DFT results

Q: What does rev-vdW-DF2 with spin-orbit coupling give for a vdW bilayer of In2S3 with α-In2Se3-type layers stacked AbBcA BaCcB and their four-coordinate sides pointing away from each other (sites lettered from the bottom, anions in capitals, doped by two symmetric gates, carriers at 300 K, atoms held fixed, steps are vacuum above minus below, each extrapolated to the plane midway between the outermost atoms) (remark: the same calculation in r2SCAN+rVV10 missed its lab check)?
A: The potential jump when doped with 3×10¹³ h⁺/cm² is 8.4 mV, the potential jump when doped with 1×10¹³ h⁺/cm² is 10.0 mV, the potential jump when doped with 0.3×10¹³ h⁺/cm² is 10.8 mV, the potential step ΔV at zero doping is 11.0 mV, the potential step ΔV at 0.3×10¹³ cm⁻² electron doping is 10.8 mV and the potential step ΔV at 1×10¹³ cm⁻² electron doping is 9.8 mV.

Task: estimate the rev-vdW-DF2 with spin-orbit coupling result for a 3-layer stack of WS2 in AbA BcB CaC stacking (sites lettered from the bottom, anions in capitals, doped by two symmetric gates, carriers at 300 K, atoms held fixed, steps are vacuum above minus below, each extrapolated to the plane midway between the outermost atoms) (remark: the same calculation in r2SCAN+rVV10 missed its lab check).
Answer: potential jump when doped with 3×10¹³ h⁺/cm² -62.6 mV, potential jump when doped with 1×10¹³ h⁺/cm² -99.2 mV, potential jump when doped with 0.3×10¹³ h⁺/cm² -114.5 mV, potential step ΔV at zero doping -121.5 mV, potential step ΔV at 0.3×10¹³ cm⁻² electron doping -106.4 mV and potential step ΔV at 1×10¹³ cm⁻² electron doping -76.9 mV

Task: estimate the rev-vdW-DF2 with spin-orbit coupling result for the AbA BcB AbA BcB polytype of 4-layer MoSe2 (sites lettered from the bottom, anions in capitals, doped by two symmetric gates, carriers at 300 K, atoms held fixed, steps are vacuum above minus below, each extrapolated to the plane midway between the outermost atoms) (remark: the same calculation in r2SCAN+rVV10 missed its lab check).
Answer: potential jump when doped with 3×10¹³ h⁺/cm² -44.2 mV, potential jump when doped with 1×10¹³ h⁺/cm² -60.4 mV, potential jump when doped with 0.3×10¹³ h⁺/cm² -58.1 mV, potential step ΔV at zero doping -55.1 mV, potential step ΔV at 0.3×10¹³ cm⁻² electron doping -55.7 mV and potential step ΔV at 1×10¹³ cm⁻² electron doping -53.5 mV

Q: What does r²SCAN+rVV10 give for 4-layer MoS2 with AbA BcB CaC AbA stacking (sites lettered from the bottom, anions in capitals, doped by two symmetric gates, carriers at 300 K, atoms held fixed, steps are vacuum above minus below, each extrapolated to the plane midway between the outermost atoms) (remark: this method missed its lab check)?
A: The potential jump when doped with 3×10¹³ h⁺/cm² is -53.5 mV, the potential jump when doped with 1×10¹³ h⁺/cm² is -113.4 mV, the potential jump when doped with 0.3×10¹³ h⁺/cm² is -149.0 mV, the potential step ΔV at zero doping is -166.9 mV, the potential step ΔV at 0.3×10¹³ cm⁻² electron doping is -109.7 mV and the potential step ΔV at 1×10¹³ cm⁻² electron doping is -49.7 mV.

Task: estimate the rev-vdW-DF2 with spin-orbit coupling result for a 3-layer stack of InSe in AbbA BccB CaaC stacking (sites lettered from the bottom, anions in capitals, doped by two symmetric gates, carriers at 300 K, atoms held fixed, steps are vacuum above minus below, each extrapolated to the plane midway between the outermost atoms) (remark: the same calculation in r2SCAN+rVV10 missed its lab check).
Answer: potential jump when doped with 3×10¹³ h⁺/cm² -14.9 mV, potential jump when doped with 1×10¹³ h⁺/cm² -15.7 mV, potential jump when doped with 0.3×10¹³ h⁺/cm² -16.1 mV, potential step ΔV at zero doping -16.3 mV, potential step ΔV at 0.3×10¹³ cm⁻² electron doping -18.7 mV and potential step ΔV at 1×10¹³ cm⁻² electron doping -22.6 mV

Q: What does rev-vdW-DF2 give for a 180°-twisted SnS2 bilayer with AbC AcB stacking (sites lettered from the bottom, anions in capitals, doped by two symmetric gates, carriers at 300 K, atoms held fixed, steps are vacuum above minus below, each extrapolated to the plane midway between the outermost atoms) (remark: the same calculation in r2SCAN+rVV10 missed its lab check)?
A: The potential jump when doped with 3×10¹³ h⁺/cm² is 5.6 mV, the potential jump when doped with 1×10¹³ h⁺/cm² is 10.6 mV, the potential jump when doped with 0.3×10¹³ h⁺/cm² is 15.4 mV, the potential step ΔV at zero doping is 18.7 mV, the potential step ΔV at 0.3×10¹³ cm⁻² electron doping is 11.8 mV and the potential step ΔV at 1×10¹³ cm⁻² electron doping is -0.4 mV.

Task: estimate the rev-vdW-DF2 result for an antiparallel WS2-on-MoS2 heterobilayer with AbA BaB stacking (sites lettered from the bottom, anions in capitals, strained to a common lattice, doped by two symmetric gates, carriers at 300 K, atoms held fixed, steps are vacuum above minus below, each extrapolated to the plane midway between the outermost atoms) (remark: the same calculation in r2SCAN+rVV10 missed its lab check).
Answer: potential jump when doped with 3×10¹³ h⁺/cm² 75.4 mV, potential jump when doped with 1×10¹³ h⁺/cm² 50.0 mV, potential jump when doped with 0.3×10¹³ h⁺/cm² 39.3 mV, potential step ΔV at zero doping 34.3 mV, potential step ΔV at 0.3×10¹³ cm⁻² electron doping 55.2 mV and potential step ΔV at 1×10¹³ cm⁻² electron doping 94.2 mV

Q: What does r²SCAN+rVV10 give for an AbA-CbC-stacked antiparallel bilayer with MoSe2 on top of WSe2 (sites lettered from the bottom, anions in capitals, strained to a common lattice, doped by two symmetric gates, carriers at 300 K, atoms held fixed, steps are vacuum above minus below, each extrapolated to the plane midway between the outermost atoms) (remark: this method missed its lab check)?
A: The potential jump when doped with 3×10¹³ h⁺/cm² is -107.4 mV, the potential jump when doped with 1×10¹³ h⁺/cm² is -64.0 mV, the potential jump when doped with 0.3×10¹³ h⁺/cm² is -43.5 mV, the potential step ΔV at zero doping is -33.2 mV, the potential step ΔV at 0.3×10¹³ cm⁻² electron doping is -62.8 mV and the potential step ΔV at 1×10¹³ cm⁻² electron doping is -127.5 mV.

Task: estimate the r²SCAN+rVV10 result for a 180°-twisted ZrSe2 bilayer with AbC AcB stacking (sites lettered from the bottom, anions in capitals, doped by two symmetric gates, carriers at 300 K, atoms held fixed, steps are vacuum above minus below, each extrapolated to the plane midway between the outermost atoms) (remark: this method missed its lab check).
Answer: potential jump when doped with 3×10¹³ h⁺/cm² 29.8 mV, potential jump when doped with 1×10¹³ h⁺/cm² 38.6 mV, potential jump when doped with 0.3×10¹³ h⁺/cm² 51.7 mV, potential step ΔV at zero doping 64.2 mV, potential step ΔV at 0.3×10¹³ cm⁻² electron doping 44.8 mV and potential step ΔV at 1×10¹³ cm⁻² electron doping 26.0 mV

Q: What does LDA give for the AcBbA BcCaB structure of bilayer α-In2Se3 with octahedral sides out and tetrahedral sides in (sites lettered from the bottom, anions in capitals, doped by two symmetric gates, carriers at 300 K, atoms held fixed, steps are vacuum above minus below, each extrapolated to the plane midway between the outermost atoms) (remark: the same calculation in r2SCAN+rVV10 missed its lab check)?
A: The potential jump when doped with 3×10¹³ h⁺/cm² is -0.6 mV, the potential jump when doped with 1×10¹³ h⁺/cm² is -3.2 mV, the potential jump when doped with 0.3×10¹³ h⁺/cm² is -7.6 mV, the potential step ΔV at zero doping is -13.9 mV, the potential step ΔV at 0.3×10¹³ cm⁻² electron doping is -15.2 mV and the potential step ΔV at 1×10¹³ cm⁻² electron doping is -17.8 mV.

Task: estimate the r²SCAN+rVV10 result for the AbA BcB AbA BcB polytype of 4-layer WSe2 (sites lettered from the bottom, anions in capitals, doped by two symmetric gates, carriers at 300 K, atoms held fixed, steps are vacuum above minus below, each extrapolated to the plane midway between the outermost atoms) (remark: this method missed its lab check).
Answer: potential jump when doped with 3×10¹³ h⁺/cm² -32.6 mV, potential jump when doped with 1×10¹³ h⁺/cm² -50.4 mV, potential jump when doped with 0.3×10¹³ h⁺/cm² -49.5 mV, potential step ΔV at zero doping -47.2 mV, potential step ΔV at 0.3×10¹³ cm⁻² electron doping -47.9 mV and potential step ΔV at 1×10¹³ cm⁻² electron doping -43.0 mV

Task: estimate the rev-vdW-DF2 with spin-orbit coupling result for a 4-layer stack of H-MoTe2 in AbA BcB CaC AbA stacking (sites lettered from the bottom, anions in capitals, doped by two symmetric gates, carriers at 300 K, atoms held fixed, steps are vacuum above minus below, each extrapolated to the plane midway between the outermost atoms) (remark: the same calculation in r2SCAN+rVV10 missed its lab check).
Answer: potential jump when doped with 3×10¹³ h⁺/cm² -24.1 mV, potential jump when doped with 1×10¹³ h⁺/cm² -70.7 mV, potential jump when doped with 0.3×10¹³ h⁺/cm² -135.6 mV, potential step ΔV at zero doping -178.5 mV, potential step ΔV at 0.3×10¹³ cm⁻² electron doping -158.9 mV and potential step ΔV at 1×10¹³ cm⁻² electron doping -119.6 mV

Q: What does r²SCAN+rVV10 give for an antiparallel bilayer of HfSe2 in AbC AcB stacking (sites lettered from the bottom, anions in capitals, doped by two symmetric gates, carriers at 300 K, atoms held fixed, steps are vacuum above minus below, each extrapolated to the plane midway between the outermost atoms) (remark: this method missed its lab check)?
A: The potential jump when doped with 3×10¹³ h⁺/cm² is 27.2 mV, the potential jump when doped with 1×10¹³ h⁺/cm² is 34.7 mV, the potential jump when doped with 0.3×10¹³ h⁺/cm² is 47.1 mV, the potential step ΔV at zero doping is 59.9 mV, the potential step ΔV at 0.3×10¹³ cm⁻² electron doping is 41.1 mV and the potential step ΔV at 1×10¹³ cm⁻² electron doping is 23.5 mV.

Q: What does rev-vdW-DF2 give for a van der Waals bilayer of WSSe in AbA BcB registry with the Se sides of its two Se-W-S layers facing each other (sites lettered from the bottom, anions in capitals, doped by two symmetric gates, carriers at 300 K, atoms held fixed, steps are vacuum above minus below, each extrapolated to the plane midway between the outermost atoms) (remark: the same calculation in r2SCAN+rVV10 missed its lab check)?
A: The potential jump when doped with 3×10¹³ h⁺/cm² is -17.9 mV, the potential jump when doped with 1×10¹³ h⁺/cm² is -29.8 mV, the potential jump when doped with 0.3×10¹³ h⁺/cm² is -36.0 mV, the potential step ΔV at zero doping is -39.3 mV, the potential step ΔV at 0.3×10¹³ cm⁻² electron doping is -36.1 mV and the potential step ΔV at 1×10¹³ cm⁻² electron doping is -29.3 mV.

Q: What does rev-vdW-DF2 give for a van der Waals bilayer of MoSSe in AbA BcB registry with the Se sides of its two Se-Mo-S layers facing each other (sites lettered from the bottom, anions in capitals, doped by two symmetric gates, carriers at 300 K, atoms held fixed, steps are vacuum above minus below, each extrapolated to the plane midway between the outermost atoms) (remark: the same calculation in r2SCAN+rVV10 missed its lab check)?
A: The potential jump when doped with 3×10¹³ h⁺/cm² is -20.3 mV, the potential jump when doped with 1×10¹³ h⁺/cm² is -31.4 mV, the potential jump when doped with 0.3×10¹³ h⁺/cm² is -37.2 mV, the potential step ΔV at zero doping is -40.1 mV, the potential step ΔV at 0.3×10¹³ cm⁻² electron doping is -37.3 mV and the potential step ΔV at 1×10¹³ cm⁻² electron doping is -31.3 mV.